Task: estimate the r2SCAN on r2SCAN+rVV10 geometries result for an O atom (in a molecule with no bond to the surface; bonded to H and C; donating an H bond to O) of intact adsorbed CF3COOH on a-SiO2 (4.1 Si-CH3/nm²) (θ = 0.69 nm⁻²) (remark: one small patch, and a learned potential made the glass).
Answer: ground-state q_Bader(O) -1.21 e, Bader charge on O in the core-hole state, including the charge of the hole -0.72 e and Bader electrons gained by the adsorbate upon core-hole creation (overestimates the charge transfer) 0.10